compound  symmetry  method  result
triclinic C8H16LiNO  P-1  r2SCAN+rVV10  nearest neighbours (C–H) 1.09 Å; nearest neighbours (C–C) 1.36 Å; nearest neighbours (C–O) 1.43 Å; nearest neighbours (C–N) 1.46 Å; nearest neighbours (Li–O) 1.95 Å
triclinic C19H15BrN2O  P-1  r2SCAN+rVV10  nearest neighbours (C–Br) 1.90 Å
Hf2ZrCu4Ge4  Immm  r²SCAN  nearest neighbours (Cu–Ge) 2.37 Å; nearest neighbours (Zr–Ge) 2.79 Å; nearest neighbours (Hf–Ge) 2.88 Å
triclinic Au5Ga2Bi2  P-1  r²SCAN  nearest neighbours (Au–Ga) 2.52 Å; nearest neighbours (Au–Bi) 2.84 Å
monoclinic Cu3Sn(PO4)4  Pm  r²SCAN  nearest neighbours (P–O) 1.51 Å; nearest neighbours (Cu–O) 1.83 Å; nearest neighbours (Sn–O) 1.99 Å
triclinic Cs(H2SeO3)(HSeO3)  P1  r²SCAN  nearest neighbours (H–O) 1.01 Å; nearest neighbours (Se–O) 1.65 Å; nearest neighbours (Cs–O) 3.07 Å
monoclinic Ag2ScSn3Se6  C2/m  r²SCAN  nearest neighbours (Sc–Se) 2.72 Å; nearest neighbours (Ag–Se) 2.84 Å; nearest neighbours (Sn–Se) 2.84 Å
monoclinic Zr4ON3F5  P21/c  r²SCAN  nearest neighbours (Zr–N) 2.06 Å; nearest neighbours (Zr–O) 2.11 Å; nearest neighbours (Zr–F) 2.13 Å
monoclinic Ca2MgAu2  C2/m  r²SCAN  nearest neighbours (Mg–Au) 2.69 Å; nearest neighbours (Ca–Au) 3.07 Å
alpha-PbO2-type CaCl2  -  r2SCAN+rVV10  nearest neighbours (Ca–Cl) 2.72 Å
CePt4Ge12  Im-3  r²SCAN  nearest neighbours (Pt–Ge) 2.50 Å; nearest neighbours (Ce–Ge) 3.33 Å
α-SrHfSe3  -  r2SCAN+rVV10  nearest neighbours (Hf–Se) 2.56 Å; nearest neighbours (Sr–Se) 3.17 Å
tetragonal FrCuBr3  I4/mmm  r2SCAN+rVV10  nearest neighbours (Cu–Br) 2.31 Å; nearest neighbours (Fr–Br) 3.73 Å
orthorhombic Sr3Ga2O5Cl2  P212121  r²SCAN  nearest neighbours (Ga–O) 1.81 Å; nearest neighbours (Sr–O) 2.42 Å; nearest neighbours (Sr–Cl) 3.00 Å
orthorhombic LaY2Pt2AgIn3  Amm2  r²SCAN  nearest neighbours (Ag–In) 2.79 Å; nearest neighbours (Pt–In) 2.84 Å; nearest neighbours (Y–Pt) 3.03 Å; nearest neighbours (La–Pt) 3.08 Å
monoclinic ordered MgIn0.5Ga1.5  C2/c  r²SCAN  nearest neighbours (Ga–Ga) 2.78 Å; nearest neighbours (Mg–Ga) 2.90 Å; nearest neighbours (In–Ga) 2.97 Å